TASK gives interstitial H near the interface of amorphous Al2O3 on β-Ga2O3(-201) (4.0 Å into the β-Ga2O3 from interface 2, bonded to 1 O at charge +1, bonded to 2 Ga at charge -1) (remark: one site in one model; shallow levels aren't counted) a stable charge with the Fermi level at the VBM of β-Ga2O3 of 1 e and a stable charge with the Fermi level at the CBM of β-Ga2O3 of -1 e.